PBEsol run on GaAl₃PSbAs₂ (Pm) finished: electron effective mass = 0.10 electron masses
PBEsol run on Mg₄SnSiO₈ (F-43m) finished: electron effective mass = 0.33 electron masses
PW91 run on SnGe₂SeTe₂ (Cm) finished: electron effective mass = 0.16 electron masses
PBE run on TaNb₃As₄O₂₀ (Pm) (remark: doubtful) finished: electron effective mass = 0.86 electron masses
r²SCAN run on Hf₃Zr₃Si₂O₁₆ (F222) finished: electron effective mass = 2.31 electron masses
optB88-vdW run on WMoS₂Se₂ (Cm) finished: electron effective mass = 0.59 electron masses
rev-vdW-DF2 run on GeSb2STe3 (R3m) (remark: doubtful: the gap is so narrow that the bands may be inverted) finished: electron effective mass = 0.15 electron masses
PBEsol run on Sc₃In₂AlN₆ (C2/m) finished: electron effective mass = 0.52 electron masses
optB88-vdW run on In₃Se₂S (Cm) finished: electron effective mass = 0.09 electron masses
r²SCAN run on In₄AlPAs₄ (Imm2) finished: electron effective mass = 0.05 electron masses
PBE+D3(BJ) run on Mo4Se5S3 (Cm) (remark: doubtful) finished: electron effective mass = 0.60 electron masses
RPBE run on CeZr₃O₈ (Pm-3m) (remark: doubtful) finished: electron effective mass = 8.12 electron masses
rev-vdW-DF2 run on CdCl₂ (R-3m), sheet, 2-layer stack finished: electron effective mass = 0.40 electron masses
PBEsol run on CdZrO₃ (R32) finished: electron effective mass = 0.36 electron masses
WC run on BaSrSnTiO6 (F-43m) finished: electron effective mass = 0.46 electron masses
PBEsol run on TiZrSnSiO8 (P-1) (remark: doubtful) finished: electron effective mass = 1.89 electron masses
PBE run on BaSrHf2O6 (I-42m) finished: electron effective mass = 0.64 electron masses
PBE run on InGaAlAs₃ (Cm) finished: electron effective mass = 0.03 electron masses
PBEsol run on MgZnF4 (I41md) finished: electron effective mass = 0.49 electron masses
BLYP run on Na₄Mg₄SbP₃ (Cm) finished: electron effective mass = 0.13 electron masses
PBEsol run on Cd4ZnSe4S (Cm) finished: electron effective mass = 0.07 electron masses
PBE run on InSe (R3m), sheet, 2-layer stack finished: electron effective mass = 0.16 electron masses
r²SCAN+D3(BJ) run on BiSb3Se6 (Cm) (remark: doubtful: the gap is so narrow that the bands may be inverted) finished: electron effective mass = 0.14 electron masses
PBEsol run on PdPt3Se4S4 (P-1) finished: electron effective mass = 0.59 electron masses